K6SrCl8 (Fm-3m)
functional: DFT-HSE06
volume: 34.2 Å³/atom

SrAg2Bi2 (P4/nmm, no. 129)
functional: DFT-r2SCAN
volume: 28.4 Å³/atom

CaYO(BO3) (Pnma, no. 62)
functional: DFT-r2SCAN
volume: 12.8 Å³/atom

Ni2N (dinickel nitride) (P4/mmm, no. 123)
functional: r2SCAN+rVV10
volume: 9.2 Å³/atom

KLiS (P63/mmc, no. 194)
functional: DFT-r2SCAN
volume: 22.7 Å³/atom

SmAuSb2 (P4/nmm, no. 129)
functional: DFT-r2SCAN
volume: 24.9 Å³/atom

huntite-type yttrium gallium borate
functional: r2SCANh
volume: 9.5 Å³/atom

YAuS2 (P63/mmc, no. 194)
functional: DFT-r2SCAN
volume: 26.7 Å³/atom

InGeS3 (P-31m, no. 162)
functional: r2SCAN+rVV10
volume: 22.5 Å³/atom

Sr2MgAg2 (C2/c, no. 15)
functional: DFT-r2SCAN
volume: 29.4 Å³/atom

CdAlSbTe (R3m, no. 160)
functional: r2SCAN+rVV10
volume: 31.7 Å³/atom

LaRhSbO6 (P312, no. 149)
functional: DFT-r2SCAN
volume: 13.8 Å³/atom